Computed values

Si(111) terminated with 2/3 F and 1/3 N / VASP (PBE) / grafting energy: -0.116 eV per site / ionization potential (IP): 5.92 eV / electron affinity (EA): 5.35 eV
−1%-strained Si(111) with a 1:1:1 mixed CN/F/I termination / PBEsol / grafting energy: -0.508 eV per site
F on the Si face of 3C-SiC(111) / PBEsol / grafting energy: -1.11 eV per site
⅔ N + ⅓ CH3 on the C face of 3C-SiC(111) at +1% strain / PBEsol / grafting energy: -0.352 eV per site
⅓ Cl + ⅓ F + ⅓ H on diamond (111) at −2% strain / PBEsol / grafting energy: 0.919 eV per site
1:1:1 H/P/SH-terminated Si(111) surface (ε = −1%) / PBEsol / grafting energy: -0.188 eV per site